We ran r2SCAN on InGa₂Al₂As₅ (indium gallium aluminum arsenide) [No. 44] (lattice parameters set to InGa₂Al₂P₅ values) and found that its mean nearest-neighbour (NN) spacing is 2.389 Å and its average nearest-neighbor distance at the 4-coordinate As site is 2.405 Å. We ran HSE06 on Ge1 Ni3 Si2 Ti3 [No. 189] (lattice parameters set to Ti₃Pd₃GeSi₂ values) and found that its density of states N(E) averaged over approximately EF ± 0.2 eV is 0.370 states/eV per atom. We ran HSE06 on CoNiCuGa2 [P3m1] and found that its C33 is 276.9 GPa, its C44 is 37.67 GPa, its ν (Hill average) is 0.343, its longitudinal wave speed cL in a polycrystal is 5.100 km/s, its transverse sound velocity vt of the polycrystalline aggregate is 2.494 km/s and its Debye temperature (elastic) is 353.2 K. We ran SevenNet-0 (machine-learned potential) on the Ta-Ir compound Ta₇Ir [No. 139] and found that its lowest optical phonon frequency at Γ (imaginary shown as negative) is 55.53 cm^-1. When As2 K1 Mg3 P1 Zn1 [No. 25] is calculated with LDA (remark: doubtful), the hole conductivity effective mass (directional harmonic mean) is 0.542 m0. When ZrV2C2 [Immm] is calculated with SevenNet-l3i5 (machine-learned potential) (remark: without LO-TO splitting), the ω_max(Γ) is 669 cm^-1. We ran PBEsol on Mn3Pb [P4mm] and found that its B0 is 107 GPa. When Al₂B (aluminum boride) [No. 164] is calculated with SCAN+rVV10, the formation energy per atom is -0.01 eV/atom. We ran LDA on HfTe₃ (hafnium telluride) [No. 11] and found that its atomic volume is 27.4 A^3/atom. We ran HSE06 on BeGaAlTe₄ (beryllium gallium aluminum telluride) [No. 82] and found that its calculated direct gap Eg,dir is 2.412 eV. We ran LDA+U+SOC on the Sr-Ag-Zn compound SrAg₂Zn₂ [No. 139] and found that its density of states N(E) averaged over approximately EF ± 0.2 eV is 0.447 states/eV per atom. When Cd3 Pb1 S1 Te3 [No. 156] (lattice parameters set to Cd₃HgSTe₃ values) is calculated with HSE06, the calculated direct gap Eg,dir is 1.655 eV.